Q: What does AM05 give for K<sub>2</sub>BaPb<sub>2</sub>Te<sub>4</sub> (C2/m)?
A: The directionally averaged hole effective mass (harmonic mean) is 0.473 m_0.

Q: What does GFN1-xTB (tight binding) give for Ag<sub>5</sub>FI<sub>4</sub> (I4/mmm) (remark: doubtful)?
A: The directionally averaged hole effective mass (harmonic mean) is 0.702 m_0.

Task: estimate the mTASK result for BaBiPO6 (P312) (remark: doubtful).
Answer: directionally averaged hole effective mass (harmonic mean) 5.349 m_0

Task: estimate the SOGGA11 result for MgZrSe2 (P63/mmc) (remark: doubtful: the gap is so narrow that the bands may be inverted).
Answer: directionally averaged hole effective mass (harmonic mean) 0.346 m_0

Task: estimate the vdW-DF3-opt1 result for MgCd3SSe3 (P3m1) (-4.5% biaxial strain in the (0001) plane).
Answer: directionally averaged hole effective mass (harmonic mean) 0.249 m_0

Task: estimate the r2SCAN result for V<sub>2</sub>MoO<sub>8</sub> (Cmm2) (+0.75% uniaxial strain along [100]).
Answer: directionally averaged hole effective mass (harmonic mean) 1.929 m_0, energy relative to the unstrained structure 0.586 meV per atom and longitudinal stress in uniaxial tension (+) or compression (−) 1.780 GPa

Task: estimate the r2SCAN result for Al<sub>5</sub>Ga<sub>3</sub>N<sub>8</sub> (C222) (-1.5% uniaxial strain along [100]) (remark: doubtful).
Answer: directionally averaged hole effective mass (harmonic mean) 0.568 m_0

Task: estimate the LDA result for Y<sub>2</sub>CdS<sub>4</sub> thiospinel.
Answer: directionally averaged hole effective mass (harmonic mean) 0.450 m_0

Task: estimate the LDA result for MgSiCl<sub>6</sub> (R-3).
Answer: directionally averaged hole effective mass (harmonic mean) 2.574 m_0

Task: estimate the PBEsol result for MgCdZn<sub>2</sub>S<sub>4</sub> (I-42m) (+1.5% biaxial strain in the (001) plane).
Answer: directionally averaged hole effective mass (harmonic mean) 0.513 m_0, energy relative to the unstrained structure 1.839 meV per atom and average in-plane stress (tensile positive) 0.981 GPa

Task: estimate the SCAN+rVV10 result for Ba<sub>4</sub>CdO<sub>5</sub> (I4/m) (on the lattice of Ba4SrO5) (remark: doubtful).
Answer: directionally averaged hole effective mass (harmonic mean) 1.108 m_0

Q: What does r2SCAN+rVV10 give for CH<sub>4</sub>N<sub>2</sub>O (P2<sub>1</sub>2<sub>1</sub>2) (at 0.5 GPa)?
A: The directionally averaged hole effective mass (harmonic mean) is 3.921 m_0.